r²SCAN predicts that TaNbV2GeSi in Pm has a mean distance from the Nb site to its 5 nearest neighbours of 2.636 Å.